Computed values

optB88-vdW//rev-vdW-DF2 run on reaction Ru(tmm)(CO)2* → Ru(tmm)(CO)* + CO* on Ru(10-15), tmm: trimethylenemethane (remark: this method puts whole depositions too far uphill) finished: ΔrE for separately adsorbed species = -0.36 eV
rev-vdW-DF2 run on reaction MoO2(acac)2* → MoO2(acac)* + acac* on Mo(321), acac: acetylacetonate (remark: this method puts whole depositions too far uphill) finished: ΔrE for separately adsorbed species = -2.35 eV